Simulation summary

With DFT-PBEsol, we obtain for BiO6SbSr (P312) a cell volume per atom of 15.3 Å³/atom. Calculations on NbSi2Ti (Immm) with PET-OMat-S (machine-learned potential) yield a cell volume per atom of 15.4 Å³/atom. Calculations on ordered Hg0.5Zn0.5Se0.5Te0.25S0.25 (R3m) with PBEsol+D3(BJ) yield a cell volume per atom of 25.3 Å³/atom. With rev-vdW-DF2, we obtain for ordered In0.5Al0.25Ga0.25P0.5As0.5 (Fmm2) a cell volume per atom of 24.9 Å³/atom.